At the r2SCAN meta-GGA level, the (031) surface of Mg3Pt3Au2B in Pmc21 shows an E_surf of 1.17 J m⁻². According to r2SCAN meta-GGA, Rb3Y18Sn4Se17 in Cm has a magnetization M of 0.00 μ_B/atom. At the r2SCAN meta-GGA level, a (100)-oriented surface of triclinic Hf2Ta4Rh7GeSb5Te in P1, triclinic (remark: may be polar) shows an E_surf of 1.58 J m⁻². According to r2SCAN meta-GGA, a (112)-oriented surface of monoclinic Ti5Al7 in C2/m, monoclinic has an E_surf of 1.79 J m⁻². According to RPBE, a (001)-oriented surface of orthorhombic YCu6Au6 in Immm, orthorhombic (remark: on the YAu4 side of (001), nearest to Au and Y) has a dissociation barrier of adsorbed CO2 (RPBE) of 1.62 eV, a DFT-RPBE CO2 dissociation barrier starting from the gas-phase molecule of 1.26 eV, an E_ads(dissociated CO2, adjacent fragments, RPBE) of 1.09 eV and a CO2 dissociation TS energy (RPBE) of 1.26 eV. At the r²SCAN+U level, a neutral V vacancy in V3(PO4)2 in Pca21 (V-rich) shows an energy of formation of 1.57 eV. According to r2SCAN meta-GGA, hexagonal LaNi3In2 in P6/mmm, hexagonal has a ρ of 8.37 g/cm3, an atomisation energy per atom of 4.08 eV atom⁻¹ and a Fermi-level density of states of 0.572 per eV per atom. According to r2SCAN meta-GGA, orthorhombic CaCdFeAlO5 in P212121, orthorhombic has an average volume per atom of 11.8 Å3/atom. According to r²SCAN+rVV10, the (10-12) surface of NaIrSeS in P3m1 has an E_surf of 0.87 J m⁻². According to r2SCAN meta-GGA, a (11-20)-oriented surface of rhombohedral Cu6GaGe in R-3m, rhombohedral has an electron work function of 4.83 eV. According to r2SCAN meta-GGA, rhombohedral YMoS3 in R-3, rhombohedral has a formation energy per atom of -1.36 eV atom⁻¹. According to HSE06 hybrid DFT, orthorhombic Li2TlCa4InO8 in Cmmm, orthorhombic has a calculated band gap with SOC of 2.62 eV. At the r2SCAN meta-GGA level, SnV2O7 in Pa-3 shows an average volume per atom of 16.9 Å3/atom. At the HSE06 hybrid DFT level, ReAl2Si in P42/mnm shows a calculated direct gap Eg^dir of 1.06 eV and a calculated band gap with SOC of 0.85 eV. According to HSE06 hybrid DFT, orthorhombic cesium hydrogen selenide in Pnna, orthorhombic has a magnetization M of 0.00 μ_B/atom. According to HSE06 hybrid DFT, triclinic Hf3Ti12WO32 in P1, triclinic has a calculated energy band gap of 1.51 eV. According to HSE06 hybrid DFT, BaPbS2 in P21/c has a calculated energy band gap of 2.23 eV. According to r2SCAN meta-GGA, Ba2Os2Cu4P5 in I4/mmm has a ρ of 7.39 g/cm3, an atomisation energy per atom of 4.65 eV atom⁻¹ and a Fermi-level density of states of 0.486 per eV per atom. According to RPBE, a (103)-oriented surface of orthorhombic Na3Sr2TaO6 in Fddd, orthorhombic (remark: on (103), nearest to O and Sr) has an E_ads(dissociated H2, adjacent fragments, RPBE) of -0.36 eV. According to r2SCAN meta-GGA, orthorhombic Er2AgO4 in Cmce, orthorhombic (remark: 4f moments left out) has a magnetization M of 0.00 μ_B/atom. According to derived from HSE06, and from the study of doping limits (r²SCAN+rVV10, against HSE06's band edges), γ-indium(III) selenide has a width of the Fermi-level window between the doping limits of 1.69 eV. At the r²SCAN+rVV10 level, a (01-12)-oriented surface of trigonal NaBa2PI2 in P-3m1, trigonal shows an ionization potential (semilocal DFT) of 3.63 eV and an electron affinity χ from a semilocal functional of 1.95 eV. At the r²SCAN+U level, O_i in monoclinic BaSr11Fe8O24 in Cm, monoclinic shows an effective volume of one added oxygen atom of 0.5 Å3, a M_tot(host cell + one O atom) − M_tot(host cell) of 0.65 Bohr magnetons and a magnitude of the volume change on inserting one O atom of 0.5 Å3. At the r2SCAN meta-GGA level, a (001)-oriented surface of monoclinic calcium arsenate in C2/c, monoclinic shows an E_surf of 0.76 J m⁻².